Computed values

We ran ωB97X-D3(BJ) on the transition state of the gas-phase ligand exchange Co(tmeda)Cl2 + SiH(CH3)3 → CoH(tmeda)Cl + SiCl(CH3)3 (quartet path; tmeda: tetramethylethylenediamine) and found that its length of the Co-Cl bond being cleaved is 2.40 angstrom, its Mayer bond index of the breaking Co···Cl bond is 0.45, its length of the Si-H bond being cleaved is 1.71 angstrom, its Mayer bond index of the breaking Si···H bond is 0.47, its forming Co–H bond length is 1.69 angstrom and its forming-bond Co-H Mayer BO is 0.45.